Simulation summary

Q: What does B3LYP-D4/C-PCM give for the second intermediate in the aqueous cleavage of the Mo-O bond of MoO2(OH)-OMoO2OH (a cluster model of MoO3) by HF with H3O⁺ (3 further explicit waters, etchant at 1 mol/L, its parts already together, a path on which the metal first binds the new group; at this point: with the bond whole and a new group other than water on the metal)?
A: The Mo–O distance to the leaving group is 2.035 Å and the ∠(new ligand–central atom–leaving group) is 155 °.

Q: What does ωB97X-D3(BJ) give for the product complex of the gas-phase ligand exchange MoO2(acac)2 + Al(CH3)3 → MoO2(acac)(CH3) + Al(acac)(CH3)2 (singlet; acac: acetylacetonate)?
A: The Mo-O bond length (bond that breaks during the reaction) is 4.00 Å, the molybdenum-oxygen bond order from Mayer analysis for the bond that the reaction breaks is 0.00, the Al-C bond length (bond that breaks during the reaction) is 5.41 Å, the aluminum-carbon bond order from Mayer analysis for the bond that the reaction breaks is 0.00, the distance between the Mo and C atoms that become bonded in the reaction is 2.13 Å and the Mo–C Mayer BO (bond made in the reaction) is 1.09.